Calculations on Hf-site Al (Al_Hf) in β-HfMo2O8 in C2/c (in the growth that favours it most) with r2SCAN with HSE06 band edges yield a formation energy (charge +3, Fermi level at VBM) of 0.60 eV, a formation energy (charge +2, Fermi level at VBM) of 0.86 eV, a formation energy (charge +1, Fermi level at VBM) of 2.05 eV and a formation energy (charge -1, Fermi level at VBM) of 4.90 eV.

With r2SCAN+rVV10, we obtain for the 197Au Mössbauer spectrum of CsK2Au3P2 in R-3m a quadrupole splitting ΔEQ of Au of -5.66 mm/s, an electric field gradient (EFG) Vzz at gold nuclei of -53.3 ×10²¹ V/m² and an Au-site field-gradient asymmetry parameter of 0.05.